Calculated properties

[PET-OMat-S (machine-learned potential)] ordered Hf0.5Zr0.5Mo2N3 (R3): arithmetic mean of the Voigt and Reuss shear moduli = 152.2 GPa, VRH Young's modulus = 388.9 GPa, elastic stiffness c11 = 407.5 GPa, elastic stiffness c12 = 185.8 GPa, elastic stiffness c13 = 216.3 GPa, elastic stiffness c33 = 630.5 GPa
[SevenNet-0 (machine-learned potential)] ordered Hg0.25Cd0.75S0.75Se0.25 (P3m1): arithmetic mean of the Voigt and Reuss shear moduli = 13.24 GPa, VRH Young's modulus = 36.39 GPa, elastic stiffness c11 = 66.21 GPa, elastic stiffness c12 = 41.55 GPa, elastic stiffness c13 = 34.88 GPa, elastic stiffness c33 = 79.35 GPa
[PET-OMat-S (machine-learned potential)] PdRuGeSi (Pmn21): arithmetic mean of the Voigt and Reuss shear moduli = 80.45 GPa, VRH Young's modulus = 208.2 GPa
[GGA-PBE] ZrSiSe (P4/nmm) (remark: doubtful): arithmetic mean of the Voigt and Reuss shear moduli = 62.15 GPa, VRH Young's modulus = 154.5 GPa, elastic stiffness c11 = 201.7 GPa, elastic stiffness c12 = 84.01 GPa, elastic stiffness c13 = 76.68 GPa, elastic stiffness c33 = 96.88 GPa
[PET-OMat-S+D3(BJ) (machine-learned potential)] In2SeS (R3m): arithmetic mean of the Voigt and Reuss shear moduli = 17.05 GPa, VRH Young's modulus = 43.23 GPa, elastic stiffness c11 = 76.72 GPa, elastic stiffness c12 = 25.18 GPa, elastic stiffness c13 = 14.25 GPa, elastic stiffness c33 = 38.26 GPa
[PET-OMAD-S+D3(BJ) (machine-learned potential)] ordered Sc0.625In0.25Ga0.125N (Cm): arithmetic mean of the Voigt and Reuss shear moduli = 128.7 GPa, VRH Young's modulus = 319.6 GPa, Poisson's ratio ν_H in the Hill approximation = 0.242, speed of sound (longitudinal, polycrystalline) = 7.946 km s⁻¹, speed of sound (shear waves, polycrystal) = 4.637 km s⁻¹, Debye temperature (elastic) = 687.8 K
[MACE-MPA-0 (machine-learned potential)] Mo3Nb (P2/m): arithmetic mean of the Voigt and Reuss shear moduli = 99.77 GPa, VRH Young's modulus = 268.9 GPa, Poisson's ratio ν_H in the Hill approximation = 0.347, speed of sound (longitudinal, polycrystalline) = 6.630 km s⁻¹, speed of sound (shear waves, polycrystal) = 3.205 km s⁻¹, Debye temperature (elastic) = 423.2 K
[SevenNet-l3i5 (machine-learned potential)] TiCe2O6 (P-3m1): arithmetic mean of the Voigt and Reuss shear moduli = 69.17 GPa, VRH Young's modulus = 184.3 GPa, elastic stiffness c11 = 262.0 GPa, elastic stiffness c12 = 143.8 GPa, elastic stiffness c13 = 144.8 GPa, elastic stiffness c33 = 257.7 GPa
[PBE+D3(BJ)] Ga4Te2SeS (P3m1): arithmetic mean of the Voigt and Reuss shear moduli = 17.44 GPa, VRH Young's modulus = 43.78 GPa, elastic stiffness c11 = 81.12 GPa, elastic stiffness c12 = 21.28 GPa, elastic stiffness c13 = 13.91 GPa
[GGA-PBEsol] Hf2SiN4 (Fd-3m): arithmetic mean of the Voigt and Reuss shear moduli = 147.2 GPa, VRH Young's modulus = 369.4 GPa, elastic stiffness c11 = 444.4 GPa, elastic stiffness c12 = 154.4 GPa, elastic stiffness c44 = 148.7 GPa, Poisson's ratio ν_H in the Hill approximation = 0.255
[PET-OMat-S (machine-learned potential)] ReK2I6 (Fm-3m) (remark: not the ground state): arithmetic mean of the Voigt and Reuss shear moduli = 3.31 GPa, VRH Young's modulus = 8.99 GPa, elastic stiffness c11 = 13.38 GPa, elastic stiffness c12 = 9.31 GPa, elastic stiffness c44 = 4.58 GPa, Poisson's ratio ν_H in the Hill approximation = 0.359
[LDA] AlGaNP (P3m1): arithmetic mean of the Voigt and Reuss shear moduli = 55.92 GPa, VRH Young's modulus = 144.3 GPa, elastic stiffness c11 = 176.6 GPa, elastic stiffness c12 = 82.79 GPa, elastic stiffness c13 = 63.14 GPa, elastic stiffness c33 = 272.4 GPa